Calculated properties

| formula | space group | case | functional | remark | result |
|---|---|---|---|---|---|
| O4 Ta1 V1 | P2_1/c | (0 1 0) face, 4.7 Å film | PBEsol+DMFT | - | largest long-lived d-shell local moment in the paramagnetic state 1.941 μB; max. instantaneous d moment 2.146 μB |
| Ga2 La1 Ni1 Rh1 | P4/nmm | - | r2SCAN+rVV10 | - | volume 17.7 A^3/atom |
| Bi1 Sb5 Sc8 | I-4 | - | WC | - | N(E) within ~0.4 eV of EF 0.985 states/eV per atom |
| Al1 As3 Ga5 Sb3 | Cm | tellurium replacing arsenic (TeAs) (site 3 of 3), 1 in 9 | vdW-DF3-opt2 | doubtful: it includes the strain energy of another functional's geometry | ΔE_sub 0.58 eV |
| La2Zr2O5Te2 | I4/mmm | (101) surface, 8.1 Å film | DFT (r2SCAN) | - | calculated energy gap 1.67 eV |
| zinc blende ZnPo | - | gold replacing zinc (AuZn), 1 in 16 | N12 | - | calculated HOMO-LUMO energy gap ΔEHL 0.000 eV |
| GdSi | - | (010) film, about 8 Å thick, with Zr for the outermost Gd | DFT (PBEsol) | - | net magnetic moment μ 1.77 μB/atom |
| Bi1 Cu6 O8 | Fm-3m | neutral interstitial oxygen (O_{i}), 30-atom cell, from the pure elements | DFT-LDA | doubtful: it includes the strain energy of another functional's geometry | energy of formation 0.61 eV |